DFT results

We ran WC on Ba2CuGe2O7 (P-421m) (remark: doubtful: the run may have ended in a false, metastable or unconverged electronic or spin state) and found that its maximum local spin moment is 0.001 μ_B.

We ran LDA on KMgPO4 (P21/c) and found that its electron effective mass m* is 0.51 m_e.

We ran MACE-MPA-0 (machine-learned potential) on AlSr2NbO6 (P4/mmm) and found that its polycrystalline shear modulus in the Voigt-Reuss-Hill approximation is 97.29 GPa, its E_VRH is 242.2 GPa, its ν (Hill average) is 0.245, its polycrystalline longitudinal elastic wave velocity v_l is 7.452 km s⁻¹, its polycrystalline transverse sound velocity is 4.332 km s⁻¹ and its Debye temperature derived from elastic moduli is 616.1 K.

When MgZn5Se2Te4 (P3m1) (under biaxial strain of -2.4% in the (0001) plane) is calculated with HSE, the electron effective mass m* is 0.15 m_e.

We ran MACE-MPA-0 (machine-learned potential) on Hf4Pd (I4/mmm) and found that its lowest optical-branch frequency at the BZ center (negative for an imaginary mode) is 59.71 cm^-1.

We ran GGA-PBEsol on Zr2CoRuSi2 (C2/m) and found that its Debye temperature derived from elastic moduli is 507.5 K.

When VCo2Si3 (R3m) (under uniaxial strain of +1.5% in the [0001] direction) is calculated with r²SCAN, the atomic volume is 12.9 Å3/atom.

When Ag2Sc2Te3Se (Pc) (same cell size and shape as Ag2In2Te3Se) is calculated with r2SCAN0, the calculated minimum direct band gap is 3.463 eV.

When TaAsSe (Immm) is calculated with r2SCAN+SOC, the DOS near E_F (about ±0.2 eV) is 0.459 states/eV per atom.

When Cu2SnGeO6 (Pmm2) (under biaxial strain of -1% in the (001) plane) is calculated with PBEsol+DMFT, the highest long-lived on-site d-electron moment in the paramagnetic (PM) phase is 0.932 μ_B and the max. instantaneous d moment is 0.976 μ_B.

We ran GGA-PBEsol on V4Fe7RhSi4 (P-43m) (same cell size and shape as Mn4Fe7RhSi4) and found that its magnetic moment per atom is 0.25 Bohr magnetons per atom.

When Mg2CoO3 (Immm) is calculated with GGA-PBEsol (remark: not the ground state), the ΔH_f is -2.06 eV per atom.

We ran HSE on Sr2Ag2PtO2Se2 (I4/mmm) and found that its atomic volume is 19.2 Å3/atom.

We ran GGA-PBEsol on Au2CuPbTe4 (I-42m) and found that its DOS near E_F (about ±0.2 eV) is 0.523 states/eV per atom.

We ran SOGGA on TlPtBiO6 (P312) (+1.6% biaxial strain in the (10-10) plane) and found that its atomic volume is 13.4 Å3/atom.

We ran PET-OMat-S (machine-learned potential) on Co9ZnGa2 (P4/mmm) and found that its ΔH_f is -0.01 eV per atom.

We ran MACE-MPA-0 (machine-learned potential) on Ta2TiGe3C6 (P3m1) and found that its elastic stiffness constant C44 is 47.34 GPa, its ν (Hill average) is 0.328, its polycrystalline longitudinal elastic wave velocity v_l is 5.960 km s⁻¹, its polycrystalline transverse sound velocity is 3.014 km s⁻¹ and its Debye temperature derived from elastic moduli is 428.6 K.

We ran r²SCAN on Rb3O4F (I4/mmm) and found that its DOS near E_F (about ±0.2 eV) is 1.437 states/eV per atom.

We ran rVV10 on Cr2CoGe (P4/mmm) and found that its ΔH_f is 0.09 eV per atom.

When Pb2NbO4 (I4/mmm) is calculated with MACE-MPA-0 (machine-learned potential) (remark: without LO-TO splitting), the top zone-centre optical mode is 461 cm^-1.

We ran GGA-PBEsol on t-LaVO4 (under uniaxial strain of -2% in the [100] direction) and found that its calculated minimum direct band gap is 3.058 eV.

When MgAg5Al4 (P4/mmm) (on the lattice of MgPd5Al4) is calculated with HSE12s, the calculated E_g is 0.00 eV.

We ran MACE-MPA-0 (machine-learned potential) on Ba3SrTaNbO9 (P3m1) and found that its atomic volume is 16.2 Å3/atom.

When NbZr2C2 (Immm) is calculated with SevenNet-0 (machine-learned potential), the K_0 is 193 GPa.

When Sc2BiSbSe6 (Cm) is calculated with HSE06+D3, the atomic volume is 26.0 Å3/atom.

We ran r²SCAN on Sr4Ag3Sn (Pmm2) and found that its longest Sn bond length in the first coordination shell is 2.949 Å.

When Hf2Al2C3 (C2/m) is calculated with AM05 (remark: doubtful: it includes the strain energy of another functional's geometry), the ΔH_f is -0.38 eV per atom.

When VAu2 (Cmcm) (+2.4% biaxial strain in the (010) plane) is calculated with GGA-PBEsol, the longest Au bond length in the first coordination shell is 2.912 Å and the strain perpendicular to the (010) plane is -1.509 %.

We ran r²SCAN on InAlPAs (P3m1) (remark: doubtful) and found that its electron effective mass m* is 0.13 m_e.

When Mg4NiPtS8 (C2/m) is calculated with r²SCAN, the smallest first-neighbour distance of sulfur is 2.296 Å and the longest S bond length in the first coordination shell is 2.590 Å.

We ran LDA on AlSiSbN4 (R3) and found that its hole conductivity effective mass (directional harmonic mean) is 1.470 m_e.

We ran GGA-PBEsol on Sc5AlN6 (P4/mmm) and found that its ΔH_f is -1.91 eV per atom.